First-principles data

GaAuMg₂Sr (I4mm, #107), neutral point defect Mg(Ga), 25-atom cell
functional: DFT (PBEsol)
density of states within about 0.4 eV of the Fermi level: 0.537 states/eV per atom

NaO (Cmce, #64), neutral point defect Fᵢ, 32-atom cell, O-rich
functional: SevenNet-l3i5 (machine-learned potential)
formation energy: -3.10 eV

PtCo₂Rh (I4̄m2, #119), (100) surface plane, 5.5 Å film
functional: r2SCAN+rVV10
magnetic moment: 1.43 μB/atom

SnMg₄Sr₂Ge₃ (P4̄m2, #115), neutral point defect V(Mg) (site 2 of 3), 30-atom cell
functional: r2SCAN meta-GGA
mean outward shift of the defect site's first shell of neighbours: 0.022 Å
largest shift of a host atom: 0.176 Å

NiAs-type ScTe, point defect W(Sc), 1 in 24
functional: vdW-DF-cx
density of states within about 0.4 eV of the Fermi level: 0.832 states/eV per atom

AuCoLa₂C (P4/mmm, #123)
functional: PET-OMat-S (machine-learned potential)
shear modulus (Hill average): 34.51 GPa
Young's modulus (Hill average): 91.82 GPa
elastic constant C11: 154.8 GPa
elastic constant C12: 50.33 GPa
elastic constant C13: 41.35 GPa
elastic constant C33: 249.0 GPa

cubic PdSe₂, point defect C(Se), 1 in 16
functional: r2SCAN meta-GGA
lattice constant a: 6.164 Å
mean distance from the doped site to its 4 nearest neighbours: 2.108 Å
change in volume per atom: -3.475 %

Al₃RuNb₂, (101̄0) slab, about 13 Å thick (on the ordered crystal's own axes)
functional: HSE06 hybrid DFT
density of states within about 0.2 eV of the Fermi level: 0.495 states/eV per atom

Ga₄InCuSe₈ (P4̄2m, #111), neutral point defect Hᵢ, 28-atom cell, from the pure elements
functional: SevenNet-l3i5 (machine-learned potential)
formation energy: 0.47 eV

In₂AgSc₃ (P4/mmm, #123)
functional: r2SCAN+SOC
density of states within about 0.2 eV of the Fermi level: 0.716 states/eV per atom

MoSi2-type PdTi₂, point defect Re(Pd), 1 in 9
functional: DFT (PBEsol)
substitution energy: 0.53 eV

Pb₄Se₃Te (P2₁/m, #11)
functional: vdW-DF3-opt2
remark: doubtful: it includes the strain energy of another functional's geometry
formation energy: -0.52 eV/atom